LDA run on orthorhombic Sn2Ag3Ni3 (space group #25) finished: ΔEf = 0.02 eV/atom
r²SCAN run on SnSiGe2O8 (space group C2/m), C2/m order with 33% unlike pairs finished: ΔEf = -2.04 eV/atom
GGA-PBEsol run on PbSnO2S (space group I4mm) finished: ΔEf = -0.89 eV/atom
GGA-PBE run on rhombohedral SnMgSeTe (space group #160) finished: ΔEf = -0.65 eV/atom
PET-MAD-S 1.6+D3(BJ) (machine-learned potential) run on trigonal ordered Ga0.75In0.25Sb (space group #156) finished: ΔEf = -0.19 eV/atom
GGA-PBE run on cubic perovskite SnPbO3 (remark: doubtful: it includes the strain energy of another functional's geometry) finished: ΔEf = -1.33 eV/atom
revTPSS run on orthorhombic Al3Ga2P2As3 (space group #44) finished: ΔEf = -0.43 eV/atom
r²SCAN run on monoclinic MoPAs (space group #8) finished: ΔEf = -0.37 eV/atom
r²SCAN run on Zr2Nb3N5 (space group R-3m) finished: ΔEf = -1.45 eV/atom
PET-OMat-S (machine-learned potential) run on orthorhombic Mg3HgS2Se2 (space group #35) finished: ΔEf = -1.03 eV/atom
GGA-PBE run on orthorhombic HfSiO4 (space group #65) finished: ΔEf = -2.97 eV/atom; vs experiment: HfSiO4 (hafnon (zircon structure), I41/amd): formation enthalpy = -2050.6 kJ/mol (298 K, drop solution calorimetry)
r²SCAN run on rhombohedral ordered Mg0.5Zn0.5O (space group #166) (remark: doubtful: it includes the strain energy of another functional's geometry) finished: ΔEf = -2.29 eV/atom
GGA-PBEsol run on orthorhombic Zn2CdSe2Te (space group #44) finished: ΔEf = -0.32 eV/atom
WC run on cubic ZrHfSrPbO6 (space group #216) finished: ΔEf = -3.06 eV/atom
PBE+D3(BJ) run on tetragonal InCuF2Cl2 (space group #99) finished: ΔEf = -1.28 eV/atom
PET-MAD-S 1.6 (machine-learned potential) run on orthorhombic ZrGe (space group #63) finished: ΔEf = -0.87 eV/atom
rev-vdW-DF2 run on hexagonal ZrBaS3 (space group #194) (remark: doubtful: it includes the strain energy of another functional's geometry) finished: ΔEf = -1.95 eV/atom
MACE-MPA-0 (machine-learned potential) run on Cu2AlBC2 (space group P-6m2) finished: ΔEf = 0.80 eV/atom
WC run on monoclinic GaIn2P3 (space group #8), Cm configuration (remark: doubtful: it includes the strain energy of another functional's geometry) finished: ΔEf = -0.25 eV/atom
GGA-PBEsol run on HgZn5S6 (space group P3m1) finished: ΔEf = -0.71 eV/atom
AM05 run on trigonal VTa2Si3C6 (space group #156) (remark: doubtful: it includes the strain energy of another functional's geometry) finished: ΔEf = 0.07 eV/atom
r²SCAN run on tetragonal Ti2PbSrO6 (space group #99) (remark: doubtful: it includes the strain energy of another functional's geometry) finished: ΔEf = -3.03 eV/atom
vdW-DF2 run on hexagonal Pd10HfCa (space group #191) (remark: doubtful: it includes the strain energy of another functional's geometry) finished: ΔEf = -0.17 eV/atom
GGA-PBE run on tetragonal Y2CsCAs (space group #99) finished: ΔEf = -0.38 eV/atom
PBE+U run on rhombohedral MnCa4O6 (space group #167) finished: ΔEf = -2.96 eV/atom
LDA run on hexagonal ordered Ba0.75Ca0.25 (space group #194) (remark: doubtful: it includes the strain energy of another functional's geometry) finished: ΔEf = 0.08 eV/atom
vdW-DF-C09 run on rhombohedral NiBrI (space group #160) (remark: doubtful: it includes the strain energy of another functional's geometry) finished: ΔEf = -0.67 eV/atom
MACE-MPA-0 (machine-learned potential) run on BaCdAlSi2 (space group P3m1) finished: ΔEf = -0.15 eV/atom
MACE-MPA-0 (machine-learned potential) run on AgCu3Co2Sb2 (space group R3m) finished: ΔEf = 0.18 eV/atom
GGA-PBE run on orthorhombic Ta2Au2P3Cl3 (space group #38) finished: ΔEf = -0.37 eV/atom
GGA-PBE run on rhombohedral HfCdMgGeO6 (space group #146) (remark: doubtful: it includes the strain energy of another functional's geometry) finished: ΔEf = -2.27 eV/atom
PBE+D3(BJ) run on trigonal Al2GaP3 (space group #156) (remark: doubtful: it includes the strain energy of another functional's geometry) finished: ΔEf = -0.53 eV/atom